Ag2PSe4 in No. 121 was studied in HSE06, where its near-Fermi-level density of states (DOS, window half-width ≈ 0.2 eV) equals 0.508 states/eV per atom. Within RPA@r2SCAN, Cs2Li2SnO4 in No. 12 is found to have a formation energy of -1.84 eV atom⁻¹. Within PBEsol, LuBiO4 in No. 13 is found to have a conduction-band effective mass of 0.22 m_0. Within WC, InGaAl2Sb4 in Amm2 (remark: doubtful: it includes the strain energy of another functional's geometry) is found to have a formation energy of -0.11 eV atom⁻¹. Al2NP in No. 31 was studied in B3LYP, where its calculated Eg^dir equals 1.622 eV. ZrTi2PdO in No. 140 was studied in HSE06 (remark: doubtful: it includes the strain energy of another functional's geometry), where its formation energy equals -1.41 eV atom⁻¹. HfZrRu2Sb2 in No. 115 was studied in r2SCAN, where its near-Fermi-level density of states (DOS, window half-width ≈ 0.2 eV) equals 1.245 states/eV per atom. LuSc3N2O3 in No. 8 was studied in r2SCAN, where its mass density equals 5.550 g/cm3, its mean nearest-neighbour distance equals 2.087 Å, its unit cell dimension a equals 10.39 Å, its length of lattice vector b equals 3.197 Å, its cell parameter along the c axis equals 8.222 Å and its cell angle beta (conventional cell) equals 122.3 °. Within GAM, Sc2Se2Te in Immm (remark: doubtful) is found to have a conduction-band effective mass of 0.93 m_0. Within r2SCAN, MgZnHfO4 in No. 8 is found to have an εs of 16.0. Ca6S5Se in No. 12 was studied in PBEsol, where its formation energy equals -2.19 eV atom⁻¹. CaCu5Si in No. 123 was studied in SCAN, where its near-Fermi-level density of states (DOS, window half-width ≈ 0.2 eV) equals 0.247 states/eV per atom.